compound  method  result
AgMg(110)/PdSi(011) (MnP type) interface  r2SCAN+rVV10  work of separation 2.15 J/m²; work of adhesion (limited to the metal's work of cohesion) 2.15 J/m²; equilibrium contact angle 14 deg; interfacial distance 1.93 Å
film of hexagonal NbN(10-10) on Fe(100)  r2SCAN+rVV10  work of separation 2.87 J/m²; shortest nearest-neighbor distance across the interface 2.12 Å; work function of NbN minus that of Fe 1.82 eV
I41/a CaMoO4(001) on F-43m ZnS(100)  r2SCAN+rVV10  work of separation 0.80 J/m²; shortest nearest-neighbor distance across the interface 2.15 Å; interfacial dipole -0.60 eV
film of InGaO3(10-10) on AgScSe2(10-10)  r2SCAN+rVV10  work of separation 1.12 J/m²; shortest nearest-neighbor distance across the interface 1.99 Å; interfacial dipole -0.55 eV